When the Se–Sn complex (Se_Si–Sn_Si) in silicon (charge +1, spin 1/2, about C3v symmetry, nucleus: Si with 4 Si at 2.35 to 2.36 Å, 5.81 Å from the atom with the most spin, mean of 3 alike) is calculated with PBEsol on HSE06 geometries (remark: probably depends on the cell's size), the Voronoi atomic spin population ρ is 0.005 electrons.